Calculated properties

At the r2SCAN level, Y2AcS4 (space group Cmcm) shows a ΔH_f of -2.44 eV/atom.
According to r2SCAN+U+rVV10, CrOF (space group P-3) has a ΔH_f of -2.61 eV/atom.
At the r2SCAN level, Na1 O3 Ti5 (space group P3̄m1, trigonal) shows a ΔH_f of -1.92 eV/atom.
At the r2SCAN level, gold monoiodide (space group P3₂21, trigonal) shows a ΔH_f of -0.04 eV/atom. When AuI (P42/ncm) is measured, the formation enthalpy is 0 eV/atom (298 K).
At the PBEsol level, Sr4ThB10C10 (space group P4/m) shows a ΔH_f of -0.33 eV/atom.
According to HSE06, Mg3 O6 W1 (space group Ia3̄, cubic) has a ΔH_f of -2.55 eV/atom.
According to r2SCAN, Rh2 Y1 Zr1 (space group Amm2, orthorhombic) has a ΔH_f of -0.79 eV/atom.
According to r2SCAN, Au4 N7 Ti10 (space group P3̄m1, trigonal) (spin polarization neglected) has a ΔH_f of -1.45 eV/atom.
At the r2SCAN+rVV10 level, Bi7 Gd1 Ge7 Mn1 Te20 (space group Cm, monoclinic) shows a ΔH_f of -0.28 eV/atom.
At the r2SCAN+rVV10 level, Ag2SnSe2S (space group Cmc21) shows a ΔH_f of -0.27 eV/atom.
At the r2SCAN+rVV10 level, Bi8 S3 (space group R3̄m, rhombohedral) shows a ΔH_f of -0.17 eV/atom.
According to r2SCAN, Cu5 Sn4 (space group P2₁/c, monoclinic) has a ΔH_f of 0.02 eV/atom.
According to r2SCAN, Ba1 Mg2 Sb2 (space group P3̄m1, trigonal) has a ΔH_f of -0.97 eV/atom.
According to r2SCAN, Ca4 O9 Ta2 (space group P2₁/c, monoclinic) has a ΔH_f of -3.34 eV/atom.
At the r2SCAN level, Au1 Ca2 Cu6 O24 Pt7 (space group P1̄, triclinic) shows a ΔH_f of -0.88 eV/atom.
At the r2SCAN+rVV10 level, Pd1 Pt1 S4 (space group P2₁/c, monoclinic) shows a ΔH_f of -0.35 eV/atom.
At the r2SCAN level, Be1 Ge47 Ti47 V1 (space group Pm, monoclinic) shows a ΔH_f of -0.61 eV/atom.
At the r2SCAN+rVV10 level, Mg4HfTi3N8 (space group P2/m) shows a ΔH_f of -1.64 eV/atom.
According to r2SCAN, La1 Pd6 S4 Se4 Th1 (space group P2/m, monoclinic) has a ΔH_f of -1.06 eV/atom.
At the r2SCAN+U level, ordered W₀.₅Mo₀.₅O₃ (space group P6̄, hexagonal) shows a ΔH_f of -1.96 eV/atom.
According to r2SCAN, Na₂Si₂₅C₂₄H₁₅I (space group P1, triclinic) has a ΔH_f of -0.26 eV/atom.
At the r2SCAN+rVV10 level, Na1 Nb1 S1 Se1 (space group P6₃mc, hexagonal) shows a ΔH_f of -1.32 eV/atom.
At the r2SCAN+rVV10 level, In3 Pd2 Rh2 Zn1 (space group Pn3̄m, cubic) shows a ΔH_f of -0.51 eV/atom.
According to r2SCAN, Ca6FeCrN6 (space group R3) has a ΔH_f of -1.00 eV/atom.
According to r2SCAN+rVV10, Pd2 Rb2 S3 (space group Fmmm, orthorhombic) has a ΔH_f of -0.92 eV/atom.
According to r2SCAN+rVV10, actinium trichloride (space group P6₃/m, hexagonal) has a ΔH_f of -2.96 eV/atom.
According to r2SCAN, Sn2 Zr1 (space group Cmcm, orthorhombic) has a ΔH_f of -0.41 eV/atom.
At the r2SCAN level, Pd5 Rh1 Te4 (space group P1, triclinic) shows a ΔH_f of -0.37 eV/atom.
According to PBEsol, K3Sc7Zr3S15 (space group Cm) has a ΔH_f of -1.84 eV/atom.
At the PBEsol level, La3 N9 Ti2 Zr4 (space group C2/m, monoclinic) shows a ΔH_f of -1.71 eV/atom.
According to r2SCAN, Hf4OsIrPd2Sn2AsTe (space group R3m) has a ΔH_f of -0.74 eV/atom.
According to r2SCAN+U, ferrous metasilicate (space group C2/c, monoclinic) has a ΔH_f of -2.48 eV/atom. In experiments on FeSiO3 (phase not stated), the formation enthalpy is -2.4795 eV/atom (298 K).